Formula  Space group  Case  Functional  Remark  Result
orthorhombic zirconium molybdenum vanadium silicide (Zr₃MoV₂Si₃)  Amm2, no. 38  -  PET-OMat-S (machine-learned potential)  -  energy of formation -0.67 eV per atom
tetragonal zirconium titanium silver nitride (ZrTi₂AgN)  P4/mmm, no. 123  neutral missing Ti atom, 30-atom simulation cell, with respect to the elemental phases  PET-MAD-S 1.6 (machine-learned potential)  -  defect formation energy 1.60 eV
rhombohedral magnesium silver chloride (MgAgCl₃)  R3̄, no. 148  -  PBEsol  -  energy of formation -1.32 eV per atom
orthorhombic cadmium mercury telluride (Cd₂HgTe₃)  Imm2, no. 44  -  HSE12  -  calculated smallest direct gap 1.209 eV
orthorhombic strontium gallium germanide (Sr₄Ga₃Ge)  Pmm2, no. 25  La incorporated on the Sr sublattice (next to 5 Ga and 2 Ge), 1-in-16 replacement  r2SCAN  -  substitution energy -0.32 eV
MgZn2SSe2  P3m1  (11-20) surface, 8.0 Å film  PET-MAD-S 1.6 (machine-learned potential)  -  surface energy 0.45 J/m²
monoclinic Bi₃AsSe₂  C2/c, no. 15  (010) face, 20.7-Å-thick slab  PBEsol  -  surface energy 0.39 J/m²
tetragonal indium gallium aluminum antimonide (In₂GaAlSb₄)  P4̄m2, no. 115  neutral antisite Al on the Ga sublattice, 32-atom simulation cell, with respect to the elemental phases  PBEsol  -  defect formation energy -0.03 eV
orthorhombic intermetallic RuCo₄Al₅  Cmmm, no. 65  -  MS-B86bl  -  density of states within about 0.4 eV of the Fermi level 0.290 states/eV per atom
monoclinic Ga₂Al₆As₅Sb₃  Cm, no. 8  neutral native As interstitial, 48-atom simulation cell, with respect to the elemental phases  r2SCAN  -  defect formation energy 2.83 eV
tetragonal rubidium potassium fluoride (Rb₄KF₅)  I4/m, no. 87  (100) face, 8.8-Å-thick slab  rev-vdW-DF2  doubtful: it includes the strain energy of another functional's geometry  surface energy 0.35 J/m²
tetragonal Hf₂CN  P4/nmm, no. 129  (100) face, 9.7-Å-thick slab  r²SCAN+SOC  -  density of states within about 0.2 eV of the Fermi level 0.370 states/eV per atom
BaNiO3  P63mc  As substituting for Ni, 1 in 6  r2SCAN  -  net spin moment of the cell 1 μB; largest spin moment on one atom 0.478 μB
tetragonal intermetallic ScCr₂Ga₄  I4/mmm, no. 139  (101) face, 3.9-Å-thick slab  MACE-MPA-0 (machine-learned potential)  -  surface energy 1.14 J/m²
orthorhombic BaSrRh₂Co₂Sn₄  Imma, no. 74  -  PBEsol  -  density of states within about 0.4 eV of the Fermi level 0.798 states/eV per atom; highest zone-centre vibration of the computed cell 219.9 cm⁻¹; energy of mixing from BaRhCoSn2 and SrRhCoSn2 in the P4/nmm structure 1.588 meV/atom
orthorhombic intermetallic WRh₃  Pmmn, no. 59  (001) face, 9.5-Å-thick slab  HSE06  -  calculated band gap 0.00 eV
Hf2GaC  R-3m  (11-20) surface, 4.9 Å film  r2SCAN  -  density of states within about 0.2 eV of the Fermi level 0.639 states/eV per atom
In3AsSb2  P3m1  -  PBEsol  -  calculated gap between filled and empty levels 0.000 eV
Al5P4Sb  I-4  (100) surface, 4.4 Å film  r2SCAN  -  surface energy 1.20 J/m²
tetragonal molybdenum aluminum sulfide (Mo₄AlS₈)  I4̄m2, no. 119  (001) face, 4.8-Å-thick slab  HISS  doubtful: the k-points may have missed a band edge, or a crossing of bands  calculated band gap 1.20 eV
monoclinic cadmium mercury sulfide (CdHg₄S₅)  Cm, no. 8  (010) face, 4.2-Å-thick slab  HSEsol  -  calculated band gap 2.19 eV
monoclinic titanium niobium tungsten carbide (TiNb₂WC₂)  Pm, no. 6  O incorporated on the C sublattice (next to 5 Nb and 1 Ti), 1-in-8 replacement  PBEsol  -  substitution energy -2.77 eV
Sr2PbO4-type Cd₂SnO₄  -  neutral Al interstitial, supercell of 28 atoms  r2SCAN  -  calculated widest gap near the Fermi level 0.423 eV; calculated gap between filled and empty levels 0.000 eV
rhombohedral barium palladium selenide (Ba₂PdSe)  R3̄m, no. 166  (112̄0) face, 6.8-Å-thick slab  HSE06  -  ionization potential 3.13 eV
Au6Zn8Sn  R-3  Ni substituting for Zn (6-fold site), 1 in 16  vdW-DF  -  density of states within about 0.4 eV of the Fermi level 0.315 states/eV per atom
trigonal intermetallic ScPd₂AgGa₂  P3̄m1, no. 164  (112̄0) face, 8.8-Å-thick slab  PBEsol  -  work function 4.46 eV
Ca2Al2O5  Ima2  S substituting for O (site 3 of 3), 1 in 20  GW (G0W0@r²SCAN)  -  calculated widest gap near the Fermi level 5.758 eV; calculated gap between filled and empty levels 5.758 eV
tetragonal intermetallic YPd₂Zn₄  P4₂/mnm, no. 136  -  HSE06  doubtful: it includes the strain energy of another functional's geometry  energy of formation -0.64 eV per atom
tetragonal MgSc₂CSb  P4/mmm, no. 123  neutral antisite Mg on the Sc sublattice, supercell of 30 atoms  r2SCAN  -  mean outward shift of the defect site's first shell of neighbours -0.021 Å; largest shift of a host atom 0.070 Å
monoclinic Ga₃SeS₂  Cm, no. 8  free-standing 2D crystal, 1 layer thick  rVV10  -  cleavage energy 0.32 J/m²
triclinic Ga₈TeSe₅S₂  P1, no. 1  neutral missing Ga atom (site 3 of 8), 32-atom simulation cell, with respect to the elemental phases  PET-OMat-S+D3(BJ) (machine-learned potential)  -  defect formation energy 2.08 eV
Y2TeS  P63/mmc  (11-20) surface, 6.0 Å film  LDA  -  density of states within about 0.2 eV of the Fermi level 0.542 states/eV per atom